Calculated properties

| crystal | symmetry | method | formation energy [eV per atom] |
|---|---|---|---|
| Fr3OI | No. 194 | GGA-PBEsol | -1.31 |
| Ba2BiI | No. 166 | r²SCAN | -1.65 |